First-principles data

compound, symmetry, system, theory, remark, result
hexagonal BN, -, "diffusion of interstitial F, 1- charge state", HSE06, this method missed its lab check, (0 0 1) in-plane migration barrier 0.50 eV
AlAs, -, "diffusion of interstitial Ga, 1+ charge state", r2SCAN, -, migration energy Em for 3D transport 1.38 eV
Ti₂CS, #194, -, r2SCAN, -, minimum Ti–C interatomic distance 2.16 angstrom; minimum Ti–S interatomic distance 2.51 angstrom
rutile MgF₂, #136, F self-interstitial, HSE06, -, ZPL position for electron capture by a center of charge 0 6.37 eV; E_rel (e⁻ capture at q = 0) 3.23 eV; PL peak position for radiative electron capture by the 0 charge state 3.14 eV; photoluminescence linewidth at room temperature for recombination of a conduction-band electron with the defect in charge state 0 1.22 eV
monoclinic HfO₂, #14, Sn replacing Hf paired with interstitial F, HSE06, Sn_Hf–F_i can rearrange into a lower defect; the host may rearrange around F_i(0); F_i can rearrange into a lower defect, complex binding energy (energy cost of separating the pair) for neutral defects -0.03 eV
triclinic Mg₂B₂O₅, -, "vacancy on the O sublattice, site 2i at 0.06 0.86 0.3", HSE06, -, (+2/0) level relative to the valence band maximum 2.99 eV; (+2/0) level's depth below the conduction band minimum 4.18 eV; (0/−1) level relative to the valence band maximum 5.86 eV; (0/−1) level's depth below the conduction band minimum 1.31 eV; (−1/−2) level relative to the valence band maximum 6.18 eV; (−1/−2) level's depth below the conduction band minimum 1.00 eV
Cr(SO4)F, C2/c, "(11-1) surface, ending in O over S, O and 2 O, from the bulk band edges", r2SCAN+U, -, electron affinity 6.7 eV
zinc-blende BP, F-43m, "(110) surface, ending in BP over BP", r2SCAN, -, empty surface state depth below EC 0.79 eV; direction-averaged surface stress (tensile positive) 0.0 N/m
kyanite-type Al₂GeO₅, -, Ge self-interstitial, r2SCAN with HSE06 band edges, further charges may be stable, "zero-phonon line (ZPL) for hole capture at q = +2 3.12 eV; lattice relaxation energy for hole capture by the +2 charge state 1.46 eV; mean energy of the phonons coupled to hole capture by a centre of charge +2 71 meV; Huang–Rhys factor S (lower bound, hole capture, q = +2) 20.6; ΔEb (classical, nonradiative hole capture, q = +2) 0.47 eV; peak emission energy Eem for hole capture at charge +2 (if radiative) 1.66 eV"
WMo₂O₆, #136, "(100) facet, outermost layer O, subsurface 2 O", r2SCAN+U, -, sphere-integrated magnetisation of the outermost molybdenum atoms 1.45 μ_B
Nb₃In₀.₅Bi₀.₅, #223, random solid solution, r2SCAN, -, ΔEf 0.0 eV atom⁻¹
In3AlN4, Cm, "C on N's site, site 2a at 0.2 0 0.22", r2SCAN with HSE06 band edges, further charges may be stable, number of unpaired electrons (q = +3) 0.00; number of unpaired electrons (q = +2) 1
Rb₂WO₄, #12, "Cl replacing O, site 8j at 0.14 0.27 0.08", HSE06, further charges may be stable, (+1/0) level relative to the valence band maximum 4.14 eV; (+1/0) level's depth below the conduction band minimum 2.03 eV; (0/−1) level relative to the valence band maximum 5.08 eV; (0/−1) level's depth below the conduction band minimum 1.10 eV
Al2S3, I41/amd, interstitial H, HSE06, -, (+1/−1) level relative to the valence band maximum 2.07 eV; (+1/−1) level's depth below the conduction band minimum 0.52 eV
Pt₂SbTe, #160, -, r2SCAN+rVV10, -, layer exfoliation energy 52.5 meV/Å²; layer exfoliation energy (ΔE_exf) 178 meV atom⁻¹; density of states D(EF) of the free-standing layer 0.44 per eV per atom; electrostatic potential step across the monolayer 0.18 eV; geometric thickness of one layer (without vdW radii) 3.88 angstrom
Cu₂Ga₂Te₃Se, #5, "(11-1) facet, outermost layer CuGaTeSe, subsurface CuTe, from the bulk band edges", r2SCAN+rVV10, -, electron affinity 4.1 eV